Calculated properties

* Ba₃N₂Sb₂Sr₃ (P6₃/mmc): r2SCAN+rVV10 K/μ 1.26, longitudinal sound velocity 4.03 km s⁻¹, speed of sound (transverse waves) 2.50 km s⁻¹, average sound velocity 2.76 km s⁻¹, θ_D 264 K, glass limit of κ_lat 0.52 W/(m K)
* IrNi₂Rh (Cm): DFT-r2SCAN (remark: metallic, and in good metals electrons carry most of the heat) K/μ 2.05, longitudinal sound velocity 5.30 km s⁻¹, speed of sound (transverse waves) 2.88 km s⁻¹, average sound velocity 3.21 km s⁻¹, θ_D 413 K, glass limit of κ_lat 1.1 W/(m K)
* Sb₂Se (P-3m1): r2SCAN+rVV10 (remark: metallic, and in good metals electrons carry most of the heat) K/μ 1.63, longitudinal sound velocity 3.29 km s⁻¹, speed of sound (transverse waves) 1.91 km s⁻¹, average sound velocity 2.12 km s⁻¹, θ_D 205 K, glass limit of κ_lat 0.42 W/(m K)
* Ba₃Ge₂P₄ (C2/c): r2SCAN+rVV10 K/μ 1.70, longitudinal sound velocity 4.32 km s⁻¹, speed of sound (transverse waves) 2.48 km s⁻¹, average sound velocity 2.75 km s⁻¹, θ_D 266 K, glass limit of κ_lat 0.55 W/(m K)
* BN (F-43m): DFT-r2SCAN K/μ 0.97, longitudinal sound velocity 16.3 km s⁻¹, speed of sound (transverse waves) 10.7 km s⁻¹, average sound velocity 11.7 km s⁻¹, θ_D 1938 K, glass limit of κ_lat 6.4 W/(m K) [experiment: longitudinal speed of sound = 16365 m/s (cubic, polycrystal, sintered single-phase compact), transverse speed of sound = 10780 m/s (zincblende, orientational average, from measured elastic moduli), Debye temperature = 1700 K (zincblende)]
* Al2BiAs (I-42d): r2SCAN+rVV10 K/μ 1.76, longitudinal sound velocity 4.50 km s⁻¹, speed of sound (transverse waves) 2.56 km s⁻¹, average sound velocity 2.85 km s⁻¹, θ_D 283 K, glass limit of κ_lat 0.60 W/(m K)
* CoFe₄ (I4/m): DFT-r2SCAN (remark: metallic, and in good metals electrons carry most of the heat) K/μ 2.17, longitudinal sound velocity 6.08 km s⁻¹, speed of sound (transverse waves) 3.25 km s⁻¹, average sound velocity 3.63 km s⁻¹, θ_D 478 K, glass limit of κ_lat 1.4 W/(m K)
* C₅H₄NO₃PSn (P2₁/c): r2SCAN+rVV10 K/μ 1.02, longitudinal sound velocity 2.33 km s⁻¹, speed of sound (transverse waves) 1.52 km s⁻¹, average sound velocity 1.67 km s⁻¹, θ_D 215 K, glass limit of κ_lat 0.56 W/(m K)
* CNi₃ (P6₃22): DFT-r2SCAN (remark: metallic, and in good metals electrons carry most of the heat) K/μ 2.90, longitudinal sound velocity 6.44 km s⁻¹, speed of sound (transverse waves) 3.13 km s⁻¹, average sound velocity 3.52 km s⁻¹, θ_D 494 K, glass limit of κ_lat 1.6 W/(m K)
* MgFe4P12O36 (P1): r2SCAN+U (remark: metallic, and in good metals electrons carry most of the heat) K/μ 2.01, longitudinal sound velocity 6.56 km s⁻¹, speed of sound (transverse waves) 3.59 km s⁻¹, average sound velocity 4.00 km s⁻¹, θ_D 524 K, glass limit of κ_lat 1.5 W/(m K)
* AuBiSb₂ (C2/m): r2SCAN+rVV10 (remark: metallic, and in good metals electrons carry most of the heat) K/μ 2.66, longitudinal sound velocity 3.12 km s⁻¹, speed of sound (transverse waves) 1.56 km s⁻¹, average sound velocity 1.75 km s⁻¹, θ_D 174 K, glass limit of κ_lat 0.39 W/(m K)
* Cr₄Mg₃O₂₄P₆ (P-1): r2SCAN+U K/μ 1.82, longitudinal sound velocity 8.20 km s⁻¹, speed of sound (transverse waves) 4.62 km s⁻¹, average sound velocity 5.14 km s⁻¹, θ_D 693 K, glass limit of κ_lat 2.0 W/(m K)